At the optB88-vdW//r2SCAN+rVV10 level, bis(cyclopentadienyl)dimethylhafnium adsorbed on a full inhibitor layer of acetic acid (bound by AcOH → C2H3O2* + ½ H2; 7.6 per nm²) on bare Ru(0001) (1.57 nm² cell) (remark: not checked against measurements) shows an adsorption energy for molecular (undissociated) adsorption, negative if favourable of -0.62 eV.
At the RPBE//r2SCAN+rVV10 level, bis(cyclopentadienyl)ruthenium adsorbed on clean (010) surface of orthorhombic NiSi (Pnma, b < a and b < c) (in-plane cell area 1.13 nm²) (remark: not checked against measurements; the adsorbed molecule has a nearly broken bond; the slab has a lower form) shows an adsorption energy for molecular (undissociated) adsorption, negative if favourable of -0.11 eV.
According to HSE06-D3(BJ)//r2SCAN+rVV10, the reaction Mo(PhEt)2 → Mo(PhEt)* + PhEt (Mo(PhEt)2 = bis(ethylbenzene)molybdenum) on 4H-SiC(0001) slab with every top-layer silicon atom terminated by one hydrogen atom (in-plane cell area 0.98 nm²) (remark: r2SCAN+rVV10 missed its lab check on barriers; a lower path may exist; a structure isn't fully relaxed; on the hexagonally stacked one of this polytype's two terraces) has a transition-state energy relative to the separated reactants of 1.21 eV.
According to transition-state theory on HSE06-D3(BJ)//r2SCAN+rVV10, the reaction O-[C4H12NSi]* + Ru(EtCp)2 → O-Ru(EtCp)* + [C4H12NSi]EtCp (Ru(EtCp)2 = bis(ethylcyclopentadienyl)ruthenium) at a full inhibitor layer of bis(dimethylamino)dimethylsilane (bound by SiMe2(NMe2)2 + H* → SiC4H12N* + C2H7N; 2.0 per nm²), less one molecule per cell, on amorphous MoO3 with 4.1 OH per nm² (a model of molybdenum's native oxide) (1.46 nm² cell, gas at 10 Pa) (remark: not checked against measurements; from a constrained structure, not a true saddle; its electronic state is in doubt; one patch of a glass that a learned potential made; the adsorbed precursor is ionized, so this holds only at about one per cell; with estimated vibrations) has a lg(k/s⁻¹) for the reaction starting from the adsorbed state, 250 °C of -22.6.
At the r2SCAN+rVV10 level, the reaction MoCl5 → MoCl5* (between the inhibitors) at a full inhibitor layer of (dimethylamino)trimethylsilane (bound by SiMe3(NMe2) → SiC5H14N* + ½ H2; 1.9 per nm²) on bare iridium(111) (in-plane cell area 1.59 nm²) (remark: not checked against measurements; the inhibitors move aside, over an unknown barrier) shows an adsorbed-product state energy with respect to the isolated reactants of -3.02 eV.
At the transition-state theory on r2SCAN+rVV10 level, the reaction Hf(NMe2)4 → Hf(NMe2)3* + NMe2* (Hf(NMe2)4 = tetrakis(dimethylamido)hafnium) on clean RuO2(110) (10 Pa gas pressure, 1.18 nm² cell) (remark: this method missed its lab check on sticking probabilities; an upper limit; no saddle was found; r2SCAN+rVV10's magnetism here may be an artefact) shows a log10 of the fraction of impinging molecules that react at 250 °C of 0.0.
According to transition-state theory on rev-vdW-DF2//r2SCAN+rVV10, the reaction O-H* + ZrCl4 → O-ZrCl3* + HCl at a full inhibitor layer of aniline (bound by aniline + OH* → C6H6N* + H2O; 4.2 per nm²), less one molecule per cell, on a-HfO2 with an OH site density of 6.7 sites/nm² (10 Pa gas pressure, 1.19 nm² cell) (remark: not checked against measurements; one patch of a glass that a learned potential made; with estimated vibrations) has a log10(r_net / s⁻¹) per site at 150 °C, competing reactions neglected of -0.2, a log10(r_net / s⁻¹) per site at 250 °C, competing reactions neglected of 0.8 and a log10(r_net / s⁻¹) per site at 350 °C, competing reactions neglected of 0.5.
According to rev-vdW-DF2//r2SCAN+rVV10, H2O adsorbed on a full inhibitor layer of HCOOH (bound by HCOOH → CHO2* + ½ H2; 7.4 per nm²) on bare tungsten(110) (in-plane cell area 1.48 nm²) (remark: r2SCAN+rVV10 missed its lab check on layers' densities and losses) has an adsorption energy for molecular (undissociated) adsorption, negative if favourable of -0.54 eV.
According to transition-state theory on rev-vdW-DF2//r2SCAN+rVV10, bis(ethylcyclopentadienyl)ruthenium adsorbed on a full inhibitor layer of butanethiol (bound by BuSH → C4H9S* + ½ H2; 7.0 per nm²), less one molecule per cell, on bare rhodium(111) (10 Pa gas pressure, 0.99 nm² cell) (remark: not checked against measurements; its electronic state is in doubt; r2SCAN+rVV10's magnetism here may be an artefact; the reference layer relaxed to a lower form; with estimated vibrations) has a log10 of the equilibrium fractional coverage by the intact molecule at 250 °C, ignoring reactions of -9.1.
According to transition-state theory on optB88-vdW//r2SCAN+rVV10, MoF6 adsorbed on Si0.5Ge0.5(100)-(2×1):H (1 H per dimer atom) (in-plane cell area 1.22 nm²) (remark: not checked against measurements; an electron probably moves on adsorption; one random arrangement of the alloy) has an Arrhenius activation energy for molecular desorption (250 °C) of 0.67 eV, a log10[k_des,mol (s⁻¹)] at 150 °C of 6.9, a log10[k_des,mol (s⁻¹)] at 250 °C of 8.4, a log10[k_des,mol (s⁻¹)] at 350 °C of 9.4 and a log10[k_des,mol (s⁻¹)] at 450 °C of 10.1.
According to transition-state theory on optB88-vdW//r2SCAN+rVV10, the reaction C4H9S* + H2 → BuSH + H* at a full inhibitor layer of butanethiol (bound by BuSH → C4H9S* + ½ H2; 5.4 per nm²) on bare platinum(111) (10 Pa gas pressure, 1.67 nm² cell) (remark: r2SCAN+rVV10 missed its lab check on layers' densities and losses; a lower path may exist; the reference surface relaxed to a lower form) has an activation energy of the reaction from the adsorbed state, from the local Arrhenius slope at 250 °C of 0.83 eV, a lg(k/s⁻¹) for the reaction starting from the adsorbed state, 250 °C of 1.2, a lg(k_rev/s⁻¹), T = 250 °C of 11.1 and a log10 of the fraction of impinging molecules that react at 250 °C of -10.0.
According to rev-vdW-DF2//r2SCAN+rVV10, bis(1-dimethylamino-2-propoxo)copper adsorbed on bare copper(111) (in-plane cell area 1.48 nm²) (remark: this method missed its lab check on desorption; a lower, reacted state exists) has an adsorption energy for molecular (undissociated) adsorption, negative if favourable of -2.21 eV.
At the transition-state theory on optB88-vdW//r2SCAN+rVV10 level, the reaction Ru(tmm)(CO)3 → Ru(tmm)(CO)2* + CO* (Ru(tmm)(CO)3 = tricarbonyl(trimethylenemethane)ruthenium) at a full inhibitor layer of butylphosphonic acid (bound by BuPO3H2 → PC4H10O3* + ½ H2; 5.4 per nm²), less one molecule per cell, on bare cobalt(0001) (10 Pa gas pressure, 1.47 nm² cell) (remark: not checked against measurements; from a constrained structure, not a true saddle; the final products' energy is unknown; the inhibitors move aside, over an unknown barrier; the top may be a constrained point on the way into the layer; with estimated vibrations) shows a log10(r_net / s⁻¹) per site at 150 °C, competing reactions neglected of -50.2, a log10(r_net / s⁻¹) per site at 250 °C, competing reactions neglected of -40.8 and a log10(r_net / s⁻¹) per site at 350 °C, competing reactions neglected of -34.4.
At the r2SCAN+rVV10 level, the reaction O-H* + RuCp2 → O-Ru(C5H5)* + CpH (RuCp2 = bis(cyclopentadienyl)ruthenium) on hydroxylated rutile SnO2(110), with 4.7 terminal OH and 4.7 bridging OH per nm² (1.29 nm² cell) (remark: not checked against measurements; other bonds change too; sensitive to the slab's thickness) shows an adsorbed-product state energy with respect to the isolated reactants of 0.50 eV, a reaction energy from the separated reactants to the separated products of 1.86 eV and a ΔE_des (gaseous product) of 1.35 eV.
At the transition-state theory on ωB97M-V//r2SCAN+rVV10 level, H2O adsorbed on a full inhibitor layer of trimethoxy(propyl)silane (bound by Si(nPr)(OMe)3 + H* → SiC5H13O2* + CH4O; 2.0 per nm²) on model native oxide of W: a-WO3, 4.1 OH nm⁻² (10 Pa gas pressure, 1.46 nm² cell) (remark: r2SCAN+rVV10 missed its lab check on layers' densities and losses; one patch of a glass that a learned potential made) shows a log10 of the equilibrium fractional coverage by the intact molecule at 250 °C, ignoring reactions of -8.2.
At the optB88-vdW//r2SCAN+rVV10 level, the reaction [C4H9S]* + GaMe3 → Me* + [C4H9S]GaMe2 (GaMe3 = trimethylgallium) at a full inhibitor layer of butanethiol (bound by BuSH → C4H9S* + ½ H2; 5.6 per nm²), less one molecule per cell, on clean TiN(100) (in-plane cell area 1.78 nm²) (remark: not checked against measurements; in the adsorbed product the ligand only bridges to the surface; the reference layer relaxed to a lower form) shows an adsorbed-product state energy with respect to the isolated reactants of 0.21 eV.
At the optB88-vdW//r2SCAN+rVV10 level, (1-ethyl-1,4-cyclohexadiene)(ethylbenzene)ruthenium adsorbed on low-cristobalite SiO2(101) carrying 4.9 Si-H moieties per nm² (in-plane cell area 1.63 nm²) (remark: not checked against measurements) shows an adsorption energy for molecular (undissociated) adsorption, negative if favourable of -0.91 eV.
According to rev-vdW-DF2//r2SCAN+rVV10, the reaction [C5H7O2]* + MoO2Br2 → Br* + [C5H7O2]MoO2Br* at a full inhibitor layer of acetylacetone (enol) (bound by Hacac → C5H7O2* + ½ H2; 3.3 per nm²) on bare molybdenum(110) (in-plane cell area 1.54 nm²) (remark: not checked against measurements; from a constrained structure, not a true saddle; the true top may be higher) has a transition-state energy relative to the separated reactants of 0.62 eV.
At the r2SCAN+rVV10 level, the reaction Ru(tmm)(CO)3 → RuC7H6O3* (in which the surface's O-H bond parts; Ru(tmm)(CO)3 = tricarbonyl(trimethylenemethane)ruthenium) at a full inhibitor layer of (dimethylamino)trimethylsilane (bound by SiMe3(NMe2) + H* → SiC3H9* + C2H7N; 2.8 per nm²), less one molecule per cell, on wurtzite ZnO(0001) surface hydroxylated with 5.6 OH/nm² at bridging sites (in-plane cell area 1.44 nm²) (remark: the polar slab has an unscreened field) shows a r‡(C–O) for the reacting atoms of 1.36 Å and a r‡(O–H) for the reacting atoms of 1.29 Å.
According to transition-state theory on r2SCAN+rVV10, the reaction Si-H* + MoCl5 → Si-Cl* + MoHCl4 at a full inhibitor layer of (dimethylamino)trimethylsilane (bound by SiMe3(NMe2) + H* → SiC3H9* + C2H7N; 3.4 per nm²), less one molecule per cell, on Si(100)-(2×1), with one OH and one H on each dimer, and every OH on the same side of the row (1.18 nm² cell, gas at 10 Pa) (remark: not checked against measurements; an electron may have moved between the precursor and the surface; an unconfirmed saddle; with estimated vibrations) has a log10(r_net / s⁻¹) per site at 250 °C, competing reactions neglected of -4.0, a log10(r_net / s⁻¹) per site at 400 °C, competing reactions neglected of -3.2 and a log10(r_net / s⁻¹) per site at 550 °C, competing reactions neglected of -2.6.
According to optB88-vdW//r2SCAN+rVV10, the reaction HfCl4 → HfCl3* + Cl* at a full inhibitor layer of aniline (bound by aniline + OH* → C6H6N* + H2O; 3.3 per nm²) on hydroxylated hexagonal La2O3(0001), with 10.0 OH per nm² (1.20 nm² cell) (remark: not checked against measurements; from a constrained structure, not a true saddle; other bonds change too; the slab has a lower form; the surface has many forms, and lower ones may exist; the top may be a constrained point on the way into the layer) has a transition-state energy relative to the separated reactants of -0.06 eV and an E_TS(inhibited) − E_TS(uninhibited), each at its best site of 2.85 eV.
At the rev-vdW-DF2//r2SCAN+rVV10 level, the reaction [C6H5O]* + HfCl4 → Cl* + [C6H5O]HfCl3 at a full inhibitor layer of phenol (bound by phenol → C6H5O* + H*; 1.7 per nm²), less one molecule per cell, on amorphous Si3N4 with 4.3 NH2 and 4.3 NH per nm² (1.16 nm² cell) (remark: not checked against measurements; its edge-sharing tetrahedra may be unusually reactive; one patch of a glass that a learned potential made; the slab has a lower form) shows an adsorbed-product state energy with respect to the isolated reactants of -0.80 eV and a reaction energy from the separated reactants to the separated products of 0.22 eV.
At the transition-state theory on rev-vdW-DF2//r2SCAN+rVV10 level, the reaction O-H* + MoO2(acac)2 → O-MoO2(acac)* + Hacac (MoO2(acac)2 = bis(acetylacetonato)dioxomolybdenum) at a full inhibitor layer of acetic acid (bound by AcOH + OH* → C2H3O2* + H2O; 5.4 per nm²) on a-Al2O3 with an OH site density of 7.2 sites/nm² (10 Pa gas pressure, 1.11 nm² cell) (remark: not checked against measurements; crowded by its periodic images; one patch of a glass that a learned potential made; the inhibitors move aside, over an unknown barrier; the reference layer relaxed to a lower form; the slab has a lower form; with estimated vibrations) shows a log10(r_net / s⁻¹) per site at 150 °C, competing reactions neglected of -28.6, a log10(r_net / s⁻¹) per site at 250 °C, competing reactions neglected of -24.0 and a log10(r_net / s⁻¹) per site at 350 °C, competing reactions neglected of -20.9.
According to transition-state theory on rev-vdW-DF2//r2SCAN+rVV10, aniline adsorbed on bare CoSi2(111) slab with a Si-Co-Si top trilayer (10 Pa gas pressure, 1.10 nm² cell) (remark: not checked against measurements) has a log10 of the equilibrium fractional coverage by the intact molecule at 250 °C, ignoring reactions of -4.7.
According to r2SCAN+rVV10, the reaction HfCpCl3 → Hf(C5H5)Cl2* + Cl* (HfCpCl3 = trichloro(cyclopentadienyl)hafnium) on bare TaN(100), cubic phase, distorted (in-plane cell area 1.54 nm²) (remark: this method missed its lab check on barriers; a structure isn't fully relaxed; its electronic state is in doubt; the ideal slab's distortion is peculiar to this cell) has an energy barrier with respect to the adsorbed state of 1.09 eV.
According to rev-vdW-DF2//r2SCAN+rVV10, the reaction Ru(tmm)(CO)3 → Ru(tmm)(CO)2* + CO (Ru(tmm)(CO)3 = tricarbonyl(trimethylenemethane)ruthenium) at a full inhibitor layer of ethanol (bound by EtOH + OH* → C2H5O* + H2O; 5.7 per nm²) on wurtzite CoO(0001) with 5.7 bridging OH per nm² (a model of cobalt's native oxide) (1.40 nm² cell) (remark: not checked against measurements; from a constrained structure, not a true saddle; the inhibitors move aside, over an unknown barrier; this method nearly closes the oxide's gap) has a transition-state energy relative to the separated reactants of 3.75 eV, an energy barrier with respect to the adsorbed state of 4.05 eV and an E_TS(inhibited) − E_TS(uninhibited), each at its best site of 2.84 eV.
According to transition-state theory on optB88-vdW//r2SCAN+rVV10, the reaction Ru(tmm)(CO)3 → Ru(tmm)(CO)2* + CO* (Ru(tmm)(CO)3 = tricarbonyl(trimethylenemethane)ruthenium) at a full inhibitor layer of butanethiol (bound by BuSH → C4H9S* + H*; 2.5 per nm²), less one molecule per cell, on clean TiC(100) (10 Pa gas pressure, 1.21 nm² cell) (remark: not checked against measurements; with estimated vibrations) has a lg(k/s⁻¹) for the reaction starting from the adsorbed state, 250 °C of 3.4.
At the transition-state theory on rev-vdW-DF2//r2SCAN+rVV10 (no better than guessing on published processes) level, the initial uptake of bis(ethylbenzene)molybdenum with no inhibitor on bare Mo(110) versus amorphous SiO2 with 4.1 Si-CH3 per nm² (P_prec = 10 Pa) (remark: this method missed its lab check on sticking probabilities; first steps on ideal surfaces, not a film's selectivity; one patch of a glass that a learned potential made; the slab may have a lower form; this approach missed its lab check on selectivity; uptake on Mo(110) may be too high; uptake on methylated SiO2 is rough) shows a log10 of the uptake rate on Mo(110) over that on methylated SiO2 (150 °C) of 26.1, a log10 of the uptake rate on Mo(110) over that on methylated SiO2 (250 °C) of 21.0 and a log10 of the uptake rate on Mo(110) over that on methylated SiO2 (350 °C) of 17.5.